{"formula": "amorphous SiO2 with 4.1 OH/nm²", "case": "band of the bend of OH bonded to Si (the higher in wavenumber of 2 such; one mode per cell) at the reacting site after the step O-SiHCl2* + H2O → O-SiHCl(OH)* + HCl (earlier: SiHCl3 binds at O-H and loses Cl as HCl), 1.5 nm² per periodic cell", "xc": "r²SCAN+rVV10", "remark": "such values missed their lab check in r2SCAN+rVV10; one small patch, and a learned potential made the glass; the product may have lower forms", "harmonic wavenumber [cm-1]": 1223, "harmonic wavenumber with D in place of H [cm-1]": 875}